DFT results

According to rev-vdW-DF2, WAg2Br6 (R-3) (+1.5% biaxial strain in the (0001) plane, other dimensions held) has a reflectance at 589 nm of 13.33 %, a refractive index at 589 nm of 2.030, an extinction coefficient at 589 nm of 0.434, a refractive index at 193 nm of 2.163 and an extinction coefficient at 193 nm of 1.225. At the rev-vdW-DF2 level, In4S2Se3Te (Pm) (at 3 GPa) shows a reflectance at 589 nm of 37.23 %, a refractive index at 589 nm of 3.860, an extinction coefficient at 589 nm of 0.990, a refractive index at 193 nm of 1.646 and an extinction coefficient at 193 nm of 2.175. According to r²SCAN+rVV10, SnPbSeTe (P4/nmm, tetragonal) (under biaxial strain of -0.75% in the (001) plane) has a reflectance at 589 nm of 55.51 %, a refractive index at 193 nm of 1.129 and an extinction coefficient at 193 nm of 1.570. According to PBEsol, ZnInAsSe (R3m, rhombohedral) ((0001) biaxial strain, ε$_∥$ = +4.5%, ε$_⊥$ = 0) has a reflectance at 589 nm of 39.04 %, a refractive index at 589 nm of 3.885, an extinction coefficient at 589 nm of 1.276, a refractive index at 193 nm of 1.331 and an extinction coefficient at 193 nm of 2.113.